cubic aluminium arsenide, antisite Al on the As sublattice (Al_As), net spin 3 μB at charge +1 and 2 μB at charge 0 | HISS (remark: such values missed their lab check) | lattice relaxation energy in charge state +1, starting from the relaxed structure of charge state 0 0.33 eV | Huang–Rhys factor in charge state +1, starting from the geometry of charge state 0 13 | ħω_eff, charge state q = +1, along the +1/0 configuration coordinate 24 meV | lattice relaxation energy in charge state 0, starting from the relaxed structure of charge state +1 0.36 eV | Huang–Rhys factor in charge state 0, starting from the geometry of charge state +1 13 | ħω_eff, charge state q = 0, along the +1/0 configuration coordinate 26 meV
the gas-phase protolysis Ta(OH)I4 + H2O → Ta(OH)2I3 + HI | transition-state theory with Eckart tunneling on CCSD(T)//ωB97X-D3(BJ) (remark: the same calculation in ωB97M-V missed its lab check on rates; its basis overbinds saddles with such heavy atoms, so the barrier is probably too low) | log₁₀ of the rate coefficient in cm³ molecule⁻¹ s⁻¹ at 100 °C in the high-pressure limit -15.3 | log₁₀ of the rate coefficient in cm³ molecule⁻¹ s⁻¹ at 200 °C in the high-pressure limit -15.0 | log₁₀ of the rate coefficient in cm³ molecule⁻¹ s⁻¹ at 300 °C in the high-pressure limit -14.8 | log₁₀ of the rate coefficient in cm³ molecule⁻¹ s⁻¹ at 400 °C in the high-pressure limit -14.6